Y4GaS2 (Cmcm)
functional: DFT-r2SCAN
μ_0M_s: 0.015 T
spin polarization P at the Fermi energy: 3 %

Ce2MgRb3S6 (C2/m, no. 12)
functional: r2SCAN+rVV10
μ_0M_s: 0.036 T
spin polarization P at the Fermi energy: 100 %

VCo7 (P-6m2)
functional: DFT-r2SCAN
μ_0M_s: 1.21 T
spin polarization P at the Fermi energy: -59 %

SrCuRuO6 (C2)
functional: DFT-r2SCAN
μ_0M_s: 0.097 T